| crystal | symmetry | case | functional | ²⁷Al CQ [MHz] | spin density integrated over the atom's Voronoi cell [electrons] |
|---|---|---|---|---|---|
| theta-aluminum(III) oxide | C2/m, no. 12 | vacancy–Hf defect pair (V_O–Hf_Al), charge 0, spin 1/2, on the Al site with 6 O at a mean 1.93 Å and the O site with 3 Al at a mean 1.79 Å, about Cs symmetry, nucleus: Al with 3 O at 1.78 to 1.83 Å, 2.86 Å from the atom with the most spin, mean of 2 alike | r²SCAN on HSE06 geometries | 5.71 | 0.133 |
| aluminium nitride (AlN) | - | vacancy–Y defect pair (V_Al–Y_Al), charge -2, spin 1/2, about Cs symmetry, nucleus: Al with 4 N at 1.86 to 1.92 Å, 1.86 Å from the atom with the most spin, mean of 2 alike | DD-PBE0 on HSE06 geometries | 5.18 | 0.001 |